Simulation summary

| Formula | Method | Remark | Mean distance to the nearest neighbour [Å] | Mean distance from Si to its 4 nearest neighbours [Å] |
|---|---|---|---|---|
| high quartz (silicon dioxide) | GGA-PBEsol | doubtful | 1.613 | 1.613 |